amorphous HfOF2 model, reaction Hf* + 4 F* + 4 SiCl4(g) → Hf vacancy + HfCl4(g) + 4 SiFCl3(g) at a top Hf atom (originally bonded to 6 F), simulation cell with a 1.39 nm² cross-section parallel to the surface / rev-vdW-DF2//r2SCAN+rVV10 (remark: r2SCAN+rVV10 missed its lab check on which materials etch; one site of one small amorphous model) / overall reaction energy per atom removed: 1.17 eV
α-AlF3(01-12) with one added AlF3 unit, reaction Al* + 3 F* + 3 C2H6(g) → Al(C2H5)3(g) + 3 HF(g) at the added Al atom (originally bonded to 5 F), 1.92 nm² cell / ωB97M-V//r2SCAN+rVV10 (remark: r2SCAN+rVV10 missed its lab check on which materials etch) / overall reaction energy per atom removed: 9.40 eV
β-ZrF4(100), reaction Zr* + 4 F* + HI(g) → Zr vacancy + ZrF3I(g) + HF(g) at a top Zr atom (originally bonded to 6 F), 1.54 nm² cell / r2SCAN+rVV10 (remark: this method missed its lab check on which materials etch) / overall reaction energy per atom removed: 3.75 eV
F-covered monoclinic ZrO2(-111), 18.0 F atoms/nm², reaction Zr* + 4 F* + 2 HNMe2(g) → Zr vacancy + ZrF2(NMe2)2(g) + 2 HF(g) at a top Zr atom (originally bonded to already come out onto the surface, 6.4 Å from its site, and has 6 F), after surface restructuring, in a cell of 1.33 nm² / RPBE//r2SCAN+rVV10 (remark: r2SCAN+rVV10 missed its lab check on which materials etch; the surface has many rebuilt forms, and lower ones may exist; the surface is metastable, as it has a lower form) / overall reaction energy per atom removed: 3.38 eV
CaF2(111), reaction Ca* + 2 F* + 2 Sn(acac)2(g) → Ca vacancy + Ca(acac)2(g) + 2 SnF(acac)(g) at a top Ca atom (originally bonded to 7 F), 1.52 nm² cell / HSE06-D3(BJ)//r2SCAN+rVV10 (remark: r2SCAN+rVV10 missed its lab check on which materials etch) / overall reaction energy per atom removed: 4.73 eV
(100) ScF3 at the fivefold site, reaction Sc* + 3 F* + SiCl4(g) → Sc vacancy + ScF2Cl(g) + SiFCl3(g) at a top Sc atom (originally bonded to 5 F), simulation cell with a 1.62 nm² cross-section parallel to the surface / ωB97M-V//r2SCAN+rVV10 (remark: r2SCAN+rVV10 missed its lab check on which materials etch; the vacancy's form may be peculiar to r2SCAN+rVV10) / overall reaction energy per atom removed: 5.04 eV
Ru(0001) with one atom added on the surface, reaction Ru* + 2 HCl(g) + 2 CO(g) → RuCl2(CO)2(g) + H2(g) at the added Ru atom (originally bonded to 3 Ru), simulation cell with a 1.57 nm² cross-section parallel to the surface / rev-vdW-DF2//r2SCAN+rVV10 (remark: not checked against measurements; its electronic state is in doubt) / overall reaction energy per atom removed: -2.43 eV
LaF3 (0001) surface, reaction La* + 3 F* + CO(g) → La vacancy + LaF3(CO)(g) at a top La atom (originally bonded to 9 F), simulation cell with a 1.33 nm² cross-section parallel to the surface / RPBE//r2SCAN+rVV10 (remark: not checked against measurements) / overall reaction energy per atom removed: 2.80 eV
ZnF2 (110) surface, reaction Zn* + 2 F* + 2 HI(g) → Zn vacancy + ZnI2(g) + 2 HF(g) at a top Zn atom (originally bonded to 5 F), simulation cell with a 1.65 nm² cross-section parallel to the surface / HSE06-D3(BJ)//r2SCAN+rVV10 (remark: r2SCAN+rVV10 missed its lab check on which materials etch) / overall reaction energy per atom removed: 1.54 eV
surface-fluorinated α-Al2O3(0001), 15.3 F nm⁻², reaction Al* + 3 F* + 2 HBr(g) → Al vacancy + AlFBr2(g) + 2 HF(g) at a top Al atom (originally bonded to 3 O and 3 F), simulation cell with a 1.37 nm² cross-section parallel to the surface / RPBE//r2SCAN+rVV10 (remark: r2SCAN+rVV10 missed its lab check on which materials etch) / overall reaction energy per atom removed: 2.84 eV
CuCl2 (bulk) (C2/m), etch reaction CuCl2(s) + NMe3(g) → CuCl2(NMe3)(g) / HSE06-D3(BJ)//r2SCAN+rVV10 (remark: only r2SCAN+rVV10 has a lab check's verdict) / overall reaction energy per atom removed: 0.58 eV
SnF4 (001) surface, reaction Sn* + 4 F* + Ga(NMe2)3(g) → Sn vacancy + SnF3(NMe2)(g) + GaF(NMe2)2(g) at a top Sn atom (originally bonded to 6 F), simulation cell with a 1.65 nm² cross-section parallel to the surface / ωB97M-V//r2SCAN+rVV10 (remark: r2SCAN+rVV10 missed its lab check on which materials etch) / overall reaction energy per atom removed: 3.88 eV
CuCl (bulk) (F-43m), etch reaction CuCl(s) + 2 CNCH3(g) → CuCl(CNCH3)2(g) / HSE06-D3(BJ)//r2SCAN+rVV10 (remark: only r2SCAN+rVV10 has a lab check's verdict) / overall reaction energy per atom removed: -0.29 eV
amorphous AlOF model, reaction Al* + 3 F* + 2 NH3(g) → Al vacancy + AlF3(NH3)2(g) at a top Al atom (originally bonded to 4 F and 2 O), after surface restructuring, in a cell of 1.39 nm² / HSE06-D3(BJ)//r2SCAN+rVV10 (remark: not checked against measurements; one site of one small amorphous model) / overall reaction energy per atom removed: 2.56 eV
F-covered monoclinic HfO2(-111), 18.3 F atoms/nm², reaction Hf* + 4 F* + SiI4(g) → Hf vacancy + HfF3I(g) + SiFI3(g) at a top Hf atom (originally bonded to already come out onto the surface, 6.3 Å from its site, and has 6 F), after surface restructuring, in a cell of 1.31 nm² / ωB97M-V//r2SCAN+rVV10 (remark: r2SCAN+rVV10 missed its lab check on which materials etch; the surface has many rebuilt forms, and lower ones may exist; the surface is metastable, as it has a lower form) / overall reaction energy per atom removed: 2.69 eV
bulk-phase Cu (Fm-3m), etch reaction Cu(s) + Hhfac(g) → Cu(hfac)(g) + 0.5 H2(g) / RPBE//r2SCAN+rVV10 (remark: only r2SCAN+rVV10 has a lab check's verdict) / overall reaction energy per atom removed: 1.74 eV
ZrF4 (bulk) (C2/c), etch reaction ZrF4(s) + 4 HI(g) → ZrI4(g) + 4 HF(g) / r2SCAN+rVV10 / overall reaction energy per atom removed: 3.73 eV
(01-12) GaF3 at the fivefold site, reaction Ga* + 3 F* + 3 SiCl4(g) → Ga vacancy + GaCl3(g) + 3 SiFCl3(g) at a top Ga atom (originally bonded to 5 F), simulation cell with a 2.01 nm² cross-section parallel to the surface / r2SCAN+rVV10 (remark: this method missed its lab check on which materials etch) / overall reaction energy per atom removed: 1.98 eV
bulk In2O3 (Ia-3), etch reaction 1/2 In2O3(s) + 3 Hacac(g) → In(acac)3(g) + 1.5 H2O(g) / ωB97M-V//r2SCAN+rVV10 (remark: only r2SCAN+rVV10 has a lab check's verdict) / overall reaction energy per atom removed: -0.02 eV
fluorinated (111) surface of cubic bixbyite Y2O3, 3.1 F atoms/nm², reaction Y* + 3 F* + 2 Hacac(g) → Y vacancy + YF(acac)2(g) + 2 HF(g) at a top Y atom (originally bonded to 3 O and 3 F), simulation cell with a 1.94 nm² cross-section parallel to the surface / HSE06-D3(BJ)//r2SCAN+rVV10 (remark: r2SCAN+rVV10 missed its lab check on which materials etch) / overall reaction energy per atom removed: 7.28 eV
ZnCl2 (bulk) (Pna21), etch reaction ZnCl2(s) + 2 C2H6(g) → Zn(C2H5)2(g) + 2 HCl(g) / rev-vdW-DF2//r2SCAN+rVV10 (remark: only r2SCAN+rVV10 has a lab check's verdict) / overall reaction energy per atom removed: 4.42 eV
fluorinated rutile SnO2 (110) facet with 9.3 × 10¹⁴ F atoms/cm², reaction Sn* + 4 F* + 4 Hacac(g) → Sn vacancy + Sn(acac)4(g) + 4 HF(g) at a top Sn atom (originally bonded to 5 O and 1 F), simulation cell with a 1.29 nm² cross-section parallel to the surface / HSE06-D3(BJ)//r2SCAN+rVV10 (remark: r2SCAN+rVV10 missed its lab check on which materials etch; sensitive to the slab's thickness) / overall reaction energy per atom removed: 6.22 eV
MgF2 (110) surface, reaction Mg* + 2 F* + 2 Hacac(g) → Mg vacancy + Mg(acac)2(g) + 2 HF(g) at a top Mg atom (originally bonded to 5 F), simulation cell with a 1.58 nm² cross-section parallel to the surface / HSE06-D3(BJ)//r2SCAN+rVV10 (remark: r2SCAN+rVV10 missed its lab check on which materials etch) / overall reaction energy per atom removed: 4.32 eV
YF3 (010) surface, reaction Y* + 3 F* + C2H6(g) → Y vacancy + YF2(C2H5)(g) + HF(g) at a top Y atom (originally bonded to 8 F), simulation cell with a 1.66 nm² cross-section parallel to the surface / HSE06-D3(BJ)//r2SCAN+rVV10 (remark: r2SCAN+rVV10 missed its lab check on which materials etch) / overall reaction energy per atom removed: 8.58 eV